Computed values

In3Au (space group Pmmn) | r2SCAN+D3(BJ)-ATM+SOC (remark: doubtful) | density of states within about 0.2 eV of the Fermi energy: 0.411 states/eV per atom
Pd4MoNb(110) surface (space group Pmmm), d_slab = 4.5 Å | r²SCAN | density of states within about 0.2 eV of the Fermi energy: 0.780 states/eV per atom
InTeS2(10-10) surface (space group R-3m), d_slab = 5.4 Å | GGA-PBEsol (remark: doubtful) | density of states within about 0.2 eV of the Fermi energy: 0.459 states/eV per atom
ScAgGa (space group Immm), (100) surface, 8.9 Å film | r2SCAN+D3(BJ)-ATM | density of states within about 0.2 eV of the Fermi energy: 0.720 states/eV per atom
SrCu4Sn2 (space group I4/mcm), (101) surface, 14.0 Å film | r²SCAN | density of states within about 0.2 eV of the Fermi energy: 0.342 states/eV per atom
Pd4Mn(001) surface (space group I4/m), d_slab = 3.9 Å | vdW-DF-C09 (remark: not the ground state) | density of states within about 0.2 eV of the Fermi energy: 1.033 states/eV per atom | spin polarisation in the vicinity of the Fermi level: 23.01 % | largest atomic spin magnetic moment: 4.259 μB
Ti3Sc(001) surface (space group Pmmn), d_slab = 5.2 Å | GAM | density of states within about 0.2 eV of the Fermi energy: 2.222 states/eV per atom
Al5GaFe4 (space group P4/mmm) | DFT-LDA | density of states within about 0.2 eV of the Fermi energy: 0.878 states/eV per atom | largest atomic spin magnetic moment: 0.000 μB
ScY4Se4(110) surface (space group I4/m), d_slab = 12.3 Å | r²SCAN | density of states within about 0.2 eV of the Fermi energy: 0.861 states/eV per atom
CuTiHf, (110)-oriented film, with a thickness of about 11 Å | optPBE-vdW | density of states within about 0.2 eV of the Fermi energy: 1.101 states/eV per atom
Zr2ScMg (space group Pmm2) | r²SCAN | density of states within about 0.2 eV of the Fermi energy: 0.899 states/eV per atom | mean magnitude of the group velocity on the Fermi surface: 2.474 10⁵ m/s
Al2CuNi3Hf2(11-20) surface (space group P3m1), d_slab = 10.2 Å | GGA-PBEsol | density of states within about 0.2 eV of the Fermi energy: 0.709 states/eV per atom